First-principles data

Formula & Case & Method & Remark & Formation energy at the electrode's Fermi level (against O2 molecules) [eV] \\
\hline
interstitial O in a stack of monoclinic HfO2(001) between TiN(111) electrodes & 3.5 Å inside the electrode from interface 1, 6.3×10¹³ per cm² & LAK & one site in one model; the defect moves or rebonds away from this site; only metastable here; not checked against measurements & 0.12 \\